Simulation summary

[r2SCAN meta-GGA] GaP, Te-H pair (Te_{P}–Hᵢ), charge 0, C3v symmetry, local vibrational mode: the highest of 2, mainly a stretch of Ga-H (remark: the cell may be too small; the neighbours' giving way would lower it by roughly 1%): ν_anh(0→1) of the uncoupled mode = 1621 cm⁻¹, anharmonic first-overtone frequency = 3187 cm⁻¹, anharmonic fundamental wavenumber with deuterium substituted for hydrogen = 1164 cm⁻¹, anharmonic H/D frequency ratio = 1.393, (ν_anh − ν_harm)/ν_harm = -3.5 %